Computed values

* NbCoMo4 in Cmm2, +2.4% biaxial strain in the (001) plane, other dimensions held: rVV10 mean density of states in a window of roughly ±0.2 eV centred on E_F 0.816 states/eV per atom
* Ti₂AgAl₃ in Cmmm: HSE06 incompressibility 117 GPa
* Mg2SnTe3 in Immm: r²SCAN lowest ω_opt(Γ) (< 0 if imaginary) 58.09 cm-1
* BaScAgSe₃ in Cmcm, same cell size and shape as BaYAgSe₃: HSE06 lowest ω_opt(Γ) (< 0 if imaginary) 26.13 cm-1